First-principles data

Task: estimate the r²SCAN result for VGe2 (I4/mmm).
Answer: reflectance R at λ = 589 nm 53.28 %, index of refraction at 589 nm 4.857, index of refraction at 193 nm 1.447 and absorption index k at 193 nm 3.290